Computed values

WCr3B2 [Fmm2, #42] by DFT-r2SCAN -> nearest neighbours (B–B) 2.20 Å, nearest neighbours (Cr–B) 2.23 Å, nearest neighbours (W–B) 2.27 Å